Simulation summary

CsSrAs [P4/nmm] by r²SCAN+rVV10 -> calculated bandgap 1.49 eV
PbEu2I6 [R-3m] by r²SCAN+rVV10 -> calculated bandgap 0.48 eV
LiCuF4 [P2_1/c] by DD-r²SCANH with spin-orbit coupling -> calculated bandgap 4.19 eV
Ti4TaNb2Hg [I4/mmm] by r²SCAN -> calculated bandgap 0.00 eV
Mo3Te6Br [P-62m] by r²SCAN+rVV10 -> calculated bandgap 0.00 eV
KInTe2 [I4/mcm] by HSE06 -> calculated bandgap 1.76 eV
RbIO4 [I41/a] by HSE06 -> calculated bandgap 4.57 eV
Rb2Pd3Se4 [Fmmm] by HSE06 -> calculated bandgap 1.62 eV
KHAs2O6 [C2] by HSE06 -> calculated bandgap 5.30 eV
Na2CdO2 [C2] by HSE06 -> calculated bandgap 2.25 eV
La3Ir9Ge4Si2 [P-62m] by r²SCAN -> calculated bandgap 0.00 eV
Na4LiF5 [C2/m] by DD-r²SCANH -> calculated bandgap 13.38 eV